YAuC [C2/m] by DFT (r2SCAN) => formation enthalpy -0.52 eV per atom
MgCd7Te16 [#2] by DFT (r2SCAN) => mean atomic volume 31.2 Å^3/atom
AgMgBe2AlTe5 [P1] by r2SCAN+rVV10 => Young's modulus E 59 GPa
Cu3Co2AlO6 [#193] by Meep, on r2SCAN+U with the gap of HSE06 => extinction ratio of the wire grid at 248 nm 46.6 dB, 248 nm transmittance as a wire-grid polarizer 41 %